An O atom (bonded to 2 Ga and 1 Zn at 1.81 to 1.94 Å) in melt-quenched amorphous InGaZnO4 (quench rate 270 K/ps) (undefected host, quenched structure no. 6) was studied in HSE06 on r²SCAN geometries (remark: such values missed their lab check; a learned potential made the glass), where its oxygen-17 quadrupolar coupling C_Q equals 4.33 MHz.